Computed values

## Bi_3 on ML 1T-PtSe<sub>2</sub>, putative global minimum, unreacted with the surface
rev-vdW-DF2 results
remark: the same calculation in r2SCAN+rVV10 missed its lab check
binding energy per atom against isolated adatoms (positive if bound): 1.28 eV
energy to detach one atom as an isolated adatom: 1.93 eV
binding energy per atom against free atoms (positive if bound): 2.14 eV

## supported Sb_3 cluster on bare c-TaN(100) with a distorted substrate, putative global minimum, unreacted with the surface
r2SCAN+rVV10 results
remark: this method missed its lab check; the slab's magnetism may be an artefact; a soft, vacancy-free slab, unlike the real crystal
binding energy per atom against isolated adatoms (positive if bound): 0.31 eV
energy to detach one atom as an isolated adatom: 0.32 eV

## 5-atom Fe cluster on the Rh(111) surface, putative global minimum, unreacted with the surface
DFT (PBEsol) results
remark: the same calculation in r2SCAN+rVV10 missed its lab check; its magnetic state differs between methods
binding energy per atom against isolated adatoms (positive if bound): 0.31 eV
energy to detach one atom as an isolated adatom: 0.52 eV
energy per atom relative to the bulk metal: 0.65 eV
binding energy per atom against free atoms (positive if bound): 5.00 eV
energy to split into adsorbed clusters of 3 and 2 atoms: 0.79 eV

## Pd_n cluster (n = 2) on a clean wurtzite ZnO(10-10) slab, putative global minimum, unreacted with the surface
HSE06+D3(BJ)//r2SCAN+rVV10 results
remark: the same calculation in r2SCAN+rVV10 missed its lab check
binding energy per atom against isolated adatoms (positive if bound): 0.24 eV
energy to detach one atom as an isolated adatom: 0.48 eV
binding energy per atom against free atoms (positive if bound): 1.99 eV

## Co_3/Cl:Si(100)-(2×1), each dimer atom singly Cl-capped, lowest-energy configuration found, surface reaction allowed
r2SCAN+rVV10 results
remark: this method missed its lab check; an atom lies within the surface; the lowest form lies wholly beneath the top layer; it reacts with the surface, and a lower structure may well be missing
binding energy per atom against isolated adatoms (positive if bound): 0.51 eV
binding energy per atom against free atoms (positive if bound): 3.99 eV

## 2-atom Sb cluster on the Co(0001) surface, putative global minimum, unreacted with the surface
RPBE results
remark: the same calculation in r2SCAN+rVV10 missed its lab check
binding energy per atom against isolated adatoms (positive if bound): 0.10 eV
energy to detach one atom as an isolated adatom: 0.21 eV
binding energy per atom against free atoms (positive if bound): 3.37 eV

## 4-atom Sn cluster on the bare TiC(100) surface, putative global minimum, unreacted with the surface
DFT (PBEsol) results
remark: the same calculation in r2SCAN+rVV10 missed its lab check
binding energy per atom against isolated adatoms (positive if bound): 0.97 eV
energy to detach one atom as an isolated adatom: 1.41 eV
energy to split into adsorbed clusters of 2 and 2 atoms: 1.34 eV

## 3-atom Pd cluster on the Pt(111) surface, putative global minimum, unreacted with the surface
RPBE results
remark: the same calculation in r2SCAN+rVV10 missed its lab check
binding energy per atom against isolated adatoms (positive if bound): 0.09 eV
energy to detach one atom as an isolated adatom: 0.19 eV
binding energy per atom against free atoms (positive if bound): 2.77 eV

## a 6-atom Re cluster on bare GaN(10-10), lowest form found, unreacted with the surface
HSE06+D3(BJ)//r2SCAN+rVV10 results
remark: the same calculation in r2SCAN+rVV10 missed its lab check; a larger cell may hold a lower, longer shape; rests on an intact structure that is metastable against reacting with the surface; the flat form isn't level
binding energy per atom against isolated adatoms (positive if bound): 2.30 eV
binding energy per atom against free atoms (positive if bound): 5.16 eV
energy to split into adsorbed clusters of 4 and 2 atoms: 4.46 eV

## 5-atom Pd cluster on the bare TaC(100) surface, putative global minimum, unreacted with the surface
DFT (PBEsol) results
remark: the same calculation in r2SCAN+rVV10 missed its lab check
binding energy per atom against isolated adatoms (positive if bound): 0.52 eV
energy to detach one atom as an isolated adatom: 0.53 eV
energy per atom relative to the bulk metal: 0.21 eV
binding energy per atom against free atoms (positive if bound): 4.23 eV
energy to split into adsorbed clusters of 3 and 2 atoms: 0.77 eV

## Pt_5 on a bare (110)-oriented rutile TiO<sub>2</sub> substrate, putative global minimum, unreacted with the surface
r2SCAN+rVV10 results
remark: this method missed its lab check; depends on the slab's thickness
binding energy per atom against isolated adatoms (positive if bound): 1.71 eV
energy to detach one atom as an isolated adatom: 2.31 eV
energy per atom relative to the bulk metal: 1.83 eV
binding energy per atom against free atoms (positive if bound): 4.28 eV
energy to split into adsorbed clusters of 3 and 2 atoms: 2.84 eV

## a 4-atom Sn cluster on monolayer 1T-SnS2, lowest form found, unreacted with the surface
rev-vdW-DF2 results
remark: the same calculation in r2SCAN+rVV10 missed its lab check
binding energy per atom against isolated adatoms (positive if bound): 0.04 eV
energy to detach one atom as an isolated adatom: 0.24 eV
energy to split into adsorbed clusters of 2 and 2 atoms: 0.59 eV

## a 4-atom Ir cluster on bare monoclinic ZrO2(-111), lowest form found, unreacted with the surface
DFT (PBEsol) results
remark: the same calculation in r2SCAN+rVV10 missed its lab check; rests on an intact structure that is metastable against reacting with the surface
binding energy per atom against isolated adatoms (positive if bound): 1.91 eV
energy to detach one atom as an isolated adatom: 2.69 eV
energy to split into adsorbed clusters of 2 and 2 atoms: 3.32 eV

## 4-atom Nb cluster on the Ir(111) surface, putative global minimum, unreacted with the surface
RPBE results
remark: the same calculation in r2SCAN+rVV10 missed its lab check
binding energy per atom against isolated adatoms (positive if bound): -0.35 eV
energy to detach one atom as an isolated adatom: -0.41 eV
energy per atom relative to the bulk metal: 0.16 eV
binding energy per atom against free atoms (positive if bound): 6.23 eV
energy to split into adsorbed clusters of 2 and 2 atoms: -0.41 eV

## 4-atom Nb cluster on the bare ZrN(100) surface, putative global minimum, unreacted with the surface
DFT (PBEsol) results
remark: the same calculation in r2SCAN+rVV10 missed its lab check
binding energy per atom against isolated adatoms (positive if bound): 1.76 eV
energy to detach one atom as an isolated adatom: 3.32 eV
energy per atom relative to the bulk metal: 1.39 eV
energy to split into adsorbed clusters of 2 and 2 atoms: 2.44 eV

## supported cluster of 5 niobium atoms on bare β-Si<sub>3</sub>N<sub>4</sub>(0001), putative global minimum, unreacted with the surface
DFT (PBEsol) results
remark: the same calculation in r2SCAN+rVV10 missed its lab check; an atom lies within the surface; rests on an intact structure that is metastable against reacting with the surface; a cluster reacted with the surface in this method; the surface is metastable, as it has a lower form; the flat form isn't level
binding energy per atom against isolated adatoms (positive if bound): -0.33 eV
energy to detach one atom as an isolated adatom: -1.11 eV